{"compound": "La₂Si₂O₇ with an amorphous structure", "system": "reaction La-O + CH3OH → La-OCH3 + H-O of one molecule with one La-O bond, for the bond with the lowest-energy transition state found", "method": "r2SCAN+rVV10", "remark": "barely checked against measurements; a learned potential made the glass; probably about 0.2 eV too low, to judge by coupled cluster on molecules; the search is unsure in glasses with a metal; the molecule may have easier ways to react", "Ea (from the molecule's lowest state next to the bond) [eV]": 0.43}
{"compound": "InGaZnO4", "space_group": "P2/m", "system": "N on O's site next to N on O's site, Ga and Zn ordered in rows, charge +1, spin 1/2, on the O site with 2 Ga and 2 Zn at a mean 1.99 Å and the O site with 2 Ga and 2 Zn at a mean 1.99 Å, about C2h symmetry, nucleus: N with 1 N at 1.39 Å, 1 Ga at 1.85 Å and 2 Zn at 2.27 to 2.29 Å, part of the defect and with the most spin, mean of 2 alike", "method": "r2SCAN on HSE06 geometries", "remark": "the sign means little, as η is near 1", "CQ(¹⁴N) [MHz]": -3.29}
{"compound": "C₂H₅ adsorbed on ethylbenzene-precovered Mo(110) (1.7 PhEt/nm²)", "system": "1.75 nm² cell, PhEt: ethylbenzene", "method": "RPBE//rev-vdW-DF2", "remark": "the same calculation in rev-vdW-DF2 missed its lab check on clean surfaces; the search may have missed a lower arrangement of the layer", "reaction energy of formation from gaseous CH₄ and gaseous H₂ [eV]": 1.60}
{"compound": "CHOH on acac-precovered Ir(111) (3.1 acac/nm²)", "system": "1.61 nm² cell, acac: acetylacetonate", "method": "RPBE//rev-vdW-DF2", "remark": "the same calculation in rev-vdW-DF2 missed its lab check on clean surfaces; the layer rearranges into a lower form than its reference; the layer has a lower arrangement that the search missed; the search may have missed a lower arrangement of the layer; the clean surface's cell may differ in width", "change in adsorption energy relative to the clean surface (positive = weaker binding) [eV]": 1.44}
{"compound": "bare (0001)-oriented Ru", "system": "band of the antisymmetric Pt-C stretch of CH3 bonded to Pt (2 modes per cell) at the reacting site after the step Pt(MeCp)Me3 → C9H15Pt* + H* (Pt(MeCp)Me3 dissociates at a C-H bond of the ring's methyl), simulation cell of 1.0 nm²", "method": "rev-vdW-DF2", "remark": "the product may have lower forms", "d_avg of the bonds involved in the stretching mode [Å]": 2.052}
{"compound": "amidine formation on Co(0001) via Me-amd(ad) + CH₃CH₂OH(ad) → HMe-amd(ad) + CH₃CH₂O(ad)", "system": "HMe-amd: N,N'-dimethylacetamidine, Me-amd: N,N'-dimethylacetamidinate", "method": "r2SCAN+rVV10//rev-vdW-DF2", "remark": "the same calculation in rev-vdW-DF2 missed its lab check", "E_act vs. separately adsorbed reactants [eV]": 0.15}
{"compound": "gaseous ZnBr", "system": "name: zinc monobromide", "method": "binary-encounter-Bethe (BEB) theory on G0W0 levels//ωB97X-D3(BJ)", "remark": "not checked against measurements", "electron energy at the ionization cross section maximum [eV]": 64}
{"compound": "Sn at the Ir(111)/TaN(0001) coincidence interface with Ta-terminated WC-type TaN", "system": "area per solute 1.02 nm², supercell with 16:13 surface cells, rotation angle 13.9°, in-plane strains in TaN of 2.7% and 2.7%", "method": "DFT-PBEsol", "remark": "the same calculation in r2SCAN missed its lab check; an idealized interface, with no sites tried inside the TaN; the conductor would break within itself first", "Rice-Wang embrittlement energy per solute atom, signed negative for embrittlers and positive for cohesion enhancers, solute ending up on the TaN fracture surface [eV]": -1.37}
{"compound": "regular Si-O bond near the interface of amorphous SiO₂ on β-Ga₂O₃(2̄01)", "system": "1.7 Å into the amorphous SiO2 from interface 1, total charge 0, reaction: Si-O + H2O → Si-OH + H-O", "method": "HISS", "remark": "one path at one site in one model; the bonds that change differ from those named; not checked against measurements", "initial-state energy, EIS, with the lone neutral site and H₂O in the gas phase as the energy zero [eV]": 0.72, "ETS − E(site⁰) − E(H₂O, gas) [eV]": 0.74, "ΔEFS vs. neutral site + H₂O(g) [eV]": -0.40}
{"compound": "amorphous SiO₂ (low density)", "system": "reaction Si-O + NH3 → Si-NH2 + H-O of one molecule with one Si-O bond, one representative site, d(Si–O) = 1.61 Å, ∠Si–O–Si = 146°, attacked Si bound to 4 O, leaving O to 2 Si", "method": "rev-vdW-DF2 on r2SCAN+rVV10 geometries", "remark": "not checked against measurements; the glass is a bond-switching model; the starting state may be no true minimum", "ΔE(free molecule + empty glass → pre-reaction complex) [eV]": -0.39}
{"compound": "gas-phase dissociative ionization e⁻ + TeMe(OSiMe3) → TeMe⁺ + OSiMe3 + 2 e⁻", "method": "ωB97M-V//ωB97X-D3(BJ)", "remark": "not checked against measurements", "Eth (thermochemical, 0 K) [eV]": 11.09}
{"compound": "hydroxylated (0001) surface of wurtzite ZnO with 5.6 bridging OH groups per nm²", "system": "surface O atom (bonded to H and Zn, and to Sn of the adsorbate; donating an H bond to O; 0.6 Å above the adsorbate-free surface's top heavy atom) beside the adsorbed product of the step O-SnCl3* + H2O → O-SnCl2(OH)* + HCl (earlier: SnCl4 binds at O-H and loses Cl as HCl), surface coverage 0.92 nm⁻²", "method": "HSE06 ΔSCF on r2SCAN+rVV10 geometries", "remark": "its lab check passed, but had no case like this; the slab has an unscreened polarization field; the slab's own field lowers the top's lines by roughly 0.2 eV against the substrate's; the product may have lower forms", "O 1s core ionization energy (relative to the vacuum level of the surface with no adsorbate, calibrated using one experimental peak) [eV]": 534.39, "XPS chemical shift of O 1s from the substrate component [eV]": 1.28}
{"compound": "TiSi₂", "space_group": "Fddd, #70", "system": "freestanding 1.24 nm (010) film, a < b < c, 18 atomic layers thick, both surfaces Si-terminated and cut 0.72 Å above the next Ti layer, ordered F adlayer of 4.9 atoms/nm² on the top surface, transport along [101̄] at 300 K", "method": "PBEsol on rescaled r2SCAN geometries", "remark": "not checked against measurements", "Sharvin conductance per width GSh/W at a Fermi-level offset of -0.2 eV [G₀/nm]": 6.05, "Sharvin conductance per width GSh/W at a Fermi-level offset of -0.1 eV [G₀/nm]": 5.84, "Sharvin conductance per width GSh/W at a Fermi-level offset of +0.1 eV [G₀/nm]": 5.06, "Sharvin conductance per width GSh/W at a Fermi-level offset of +0.2 eV [G₀/nm]": 4.69}
{"compound": "3C-SiC", "space_group": "F4̄3m, #216", "system": "substitutional Pb impurity at the C site (PbC), defect charge +3, spin moment 3 μB, concentration 1·10²⁰ cm⁻³, neglecting scattering by free electrons and holes", "method": "HSE06 (partly with r2SCAN force constants) + T-matrix and Boltzmann transport", "remark": "the same calculation in r2SCAN missed its lab check on dopants that give free carriers; the defect's scattering is probably a little low; leaves out scattering by the defect's spin or reorientation; from a small supercell, whose images affect the defect strongly", "κL reduction at 300 K [%]": 72, "additional thermal resistivity at 300 K [m K/kW]": 4.8}
{"compound": "Hf in place of one Ti atom 2.2 Å below the TiN(100) surface", "method": "RPBE on rescaled rev-vdW-DF2 geometries", "remark": "the same calculation in rev-vdW-DF2 missed its lab check on pure metals", "substitution energy of Hf for Ti relative to bulk Hf and bulk Ti [eV]": 0.42, "segregation energy E_seg with respect to the same type of site at a depth of 4.2 Å (negative if this site is favoured) [eV]": 0.23}
{"compound": "monoclinic (P21/c) ZrO2 with Y on 12.5% of the cation sites and compensating vacancies on 3.12% of the O sites", "system": "clamped to the polar phase's (001) plane at 0% biaxial strain, in its own lowest orientation, one quasi-random Zr28Y4O62 cell", "method": "r2SCAN+rVV10", "average volume per cation [Å^3]": 35.48, "mean of the two in-plane normal stresses (positive in tension) [GPa]": -0.8}